Computed values

1. PtS2 (space group Pnma, No. 62): DFT-r2SCAN electron DOS mass mde 1.9 m₀, effective density of states in the conduction band at room temperature 6.5e+19 cm^-3, spacing of the two lowest CBs 0.25 eV, effective mass of a hole (m*h) 1.2 m₀, density of states effective mass of holes 3.5 m₀, NV (300 K) 1.7e+20 cm^-3
2. Ta2V2Mo3 (space group C2/m, No. 12): DFT-r2SCAN single-crystal elastic constant C44 61.9 GPa, single-crystal elastic constant C55 64.9 GPa, single-crystal elastic constant C66 94.7 GPa, single-crystal elastic constant C15 -17.8 GPa, single-crystal elastic constant C25 -16.9 GPa, single-crystal elastic constant C35 28.8 GPa
3. BiCr2SbO8 (space group Cmmm, No. 65), 121Sb Mössbauer spectroscopy: DFT-r2SCAN isomeric shift of Sb referred to InSb 8.01 mm/s, Sb quadrupole coupling constant 2.75 mm/s, principal component of the electric field gradient at the antimony site -6.28 ×10²¹ V/m², ηQ(Sb) 0.93
4. Ba4Bi3InO12 (space group Im-3m, No. 229): DFT-r2SCAN rigidity modulus 73.6 GPa, E 184 GPa, Poisson's coefficient ν 0.25, crystallographic density Dx 7.73 g/cm3, hydrostatic bulk modulus 124 GPa, universal anisotropy index A^U 0.17
5. Ta5MnRu4 (space group P4/mmm, No. 123), 99Ru Mössbauer spectroscopy: DFT-r2SCAN mean isomer shift δ with respect to metallic ruthenium 0.00 mm/s
6. Zr3MnGa3 (space group C2/m, No. 12): DFT-r2SCAN ρλ along the worst axis 41.0 ×10⁻¹⁶ Ω m²
7. AgZn2WO6 (space group P2_1/c, No. 14): DFT-r2SCAN principal component of the electric field gradient at the tungsten site 15.8 ×10²¹ V/m², ηQ(W) 0.68
8. CsVIO6 (space group P312, No. 149): DFT-r2SCAN energy above the convex hull 100 meV atom⁻¹, cohesive energy of the solid 4.07 eV/atom, crystallographic density Dx 4.35 g/cm3, formation energy with SOC -1.434 eV/atom
9. LiSeBr4 (space group P-1, No. 2): r2SCAN+rVV10 computed band gap 0.2 eV
10. Sr5CaS6 (space group C2/m): r2SCAN+rVV10 b-axis hole mass mh,b 0.92 m₀, hole effective mass along [001] 0.93 m₀, effective mass of holes normal to the (100) plane 0.94 m₀
11. SrCd2Br6 (space group C2/m, No. 12): r2SCAN+rVV10 hole mass along an axis tilted 10° from [10−1] 1.1 m₀, b-axis hole mass mh,b 3.5 m₀, hole mass along an axis tilted 13° from [101] 3.7 m₀
12. TlCaGaO4 (space group Cmcm, No. 63): DFT-r2SCAN Eg (r2SCAN, no SOC) 1.12 eV